crystal  symmetry  system  method  volume [Å³/atom]
Ba3 S1 Te2  P-3m1  -  r²SCAN  40
Cd1 N2 Si1  I-42d  under 4 GPa  HSE  12